Computed values

ordered In$_{0.5}$Ga$_{0.5}$P (R$\bar{3}$m), Hg-for-In substitution, substituted fraction x = 1/8 by r2SCAN+D3(BJ) → substitutional energy 0.84 eV
AlNbO4 (P21212), (010) surface, 7.4 Å film by DFT-PBEsol → CBM depth below vacuum 4.14 eV
CoAu3Cu2Sn6 (C2/m), (100) surface, 6.5 Å film by DFT-PBEsol → vacuum work function 4.65 eV
Ba$_4$PBr$_5$ (Immm) by DFT-PBEsol → conduction-band effective mass 0.48 mₑ
Hf$_3$Au$_5$ (110) surface (P4/mmm), 4.9 Å thin film by DFT-HSE06 → electronic DOS in a window of about ±0.2 eV centered on the Fermi energy 0.420 states/eV per atom
Ag6SnSO8 (I41/amd) by DFT-r2SCAN → crystallographic density D$_x$ 6.606 g/cm^3, ⟨d$_{NN}$⟩ 1.916 Å, lattice parameter along the a axis 7.079 Å, c lattice constant 18.58 Å, average distance from Sn to its 4 nearest neighbors 1.964 Å
BaZnAlSi$_2$ (I$\bar{4}$m2) by DFT-PBEsol → lowest zone-centre optic mode frequency (negative when imaginary) 102.2 cm^-1
BaSrSiO4 (P21/m), neutral Ba vacancy, 28-atom cell, from the pure elements by r2SCAN+D4 → formation enthalpy 9.97 eV
W$_5$TaMo$_3$ (Imm2) by OFR2 → electronic DOS in a window of about ±0.4 eV centered on the Fermi energy 0.458 states/eV per atom
Na$_2$Te$_2$O$_7$ (Imma), Ag-for-Na substitution (site 1 of 2), substituted fraction x = 1/8 by TASK → computed largest E$_g$ near the Fermi energy 0.709 eV, computed energy separation between the highest filled and lowest empty states 0.389 eV
HgInPSe (11$\bar{2}$0) surface (R3m), 12.6 Å thin film by HISS → CBM depth below vacuum 4.36 eV
Hf4S5Te3 (Pm) by HSE06+D3(BJ) → electronic DOS in a window of about ±0.4 eV centered on the Fermi energy 0.072 states/eV per atom
Fe2Ni3 (C2/m) by DFT-r2SCAN → average distance from Fe to its 12 nearest neighbors 2.506 Å
BaCuBiTe3 (P21/m) by DFT-r2SCAN → conduction-band effective mass 0.24 mₑ
ThCd$_2$ (10$\bar{1}$1) surface (P6/mmm), 10.6 Å thin film by r2SCAN+SOC → E$_{surf}$ 0.97 J/m²
NbSnS$_2$Se$_2$ (C2/m), freestanding sheet, 1-layer-thick film by SCAN+rVV10 → cleavage energy E$_{cl}$ 0.27 J/m²
Cd5ZnSe5Te (P3), neutral Te-on-Cd antisite (site 3 of 3), 36-atom cell, from the pure elements by DFT-r2SCAN → formation enthalpy 3.08 eV
Ca$_2$Ru$_2$O$_7$ (I4$_1$/amd) by DFT-HSE06 → electronic DOS in a window of about ±0.4 eV centered on the Fermi energy 0.447 states/eV per atom
Rb2LiVO4 (Cmc21), neutral Rb interstitial, 32-atom cell by LDA+U → cell spin magnetic moment 1 μ_B, maximum spin magnetic moment on a single atom 0.894 μ_B
ordered Rh$_7$Si$_{0.5}$Ge$_{0.5}$ (Fmm2) by DFT-PBEsol → computed energy band gap 0.00 eV
CrCo$_4$ (110) surface (I4/m), 7.7 Å thin film by DFT-r2SCAN → electronic DOS in a window of about ±0.2 eV centered on the Fermi energy 1.029 states/eV per atom, spin polarization around the Fermi energy -4.81 %, maximum spin magnetic moment on a single atom 2.293 μ_B
CoSBr (C2/m), freestanding sheet, 2 layers thick by rev-vdW-DF2 → ionization potential (IP) 5.68 eV
BaScAuTe$_3$ (110) surface (P2$_1$/m), 11.5 Å thin film by DFT-PBEsol → ionization potential (IP) 4.21 eV
Ca$_5$MgGa$_2$ (Fmmm), neutral Ga on the Ca site (14-fold site), supercell of 32 atoms by DFT-PBEsol → electronic DOS in a window of about ±0.4 eV centered on the Fermi energy 0.821 states/eV per atom
Cu$_2$Cr$_3$SbSe$_8$ (R$\bar{3}$m), neutral Se vacancy (next to 3 Cr and 1 Cu), supercell of 28 atoms by DFT-PBEsol → electronic DOS in a window of about ±0.4 eV centered on the Fermi energy 0.260 states/eV per atom, spin polarization around the Fermi energy 44.51 %, cell spin magnetic moment 16.68 μ_B, maximum spin magnetic moment on a single atom 2.869 μ_B
In4S3Se3 (C2), (100) surface, 4.9 Å film by DFT-PBEsol → E$_{surf}$ 0.34 J/m²
Hf2PdAu3 (P4mm), (110) surface, 7.4 Å film by r2SCAN+rVV10+SOC → vacuum work function 4.60 eV
Pb$_6$Se$_5$Te (P$\bar{3}$m1) by DFT-HSE06 → computed energy band gap 0.87 eV
Rb3NaBe2F8 (P-3m1), Li substituting for Be, 12.5% Li by DFT-r2SCAN → lattice parameter along the a axis 5.753 Å, c lattice constant 7.470 Å, average nearest-neighbor distance at the 4-coordinate dopant site 1.865 Å, relative change in mean atomic volume 1.333 %
MgZn$_6$Se$_5$Te$_2$ (R3m), neutral Zn vacancy (site 2 of 6), supercell of 42 atoms by r2SCAN+D4 (remark: doubtful) → cell spin magnetic moment 0.222 μ_B, maximum spin magnetic moment on a single atom 0.042 μ_B
Nb$_3$Rh (P4/mmm), neutral Nb vacancy (next to 8 Nb), supercell of 32 atoms by DFT-r2SCAN → mean radial shift ⟨Δr⟩ of the defect's first neighbours (negative if inward) -0.074 Å, greatest distance moved by any host atom 0.075 Å
Hf3CoNi2Al3 (P-62m) by DFT-HSE06 → electronic DOS in a window of about ±0.4 eV centered on the Fermi energy 0.436 states/eV per atom, maximum zone-centre phonon frequency ω$_{max}$ of the modelled cell 338.6 cm^-1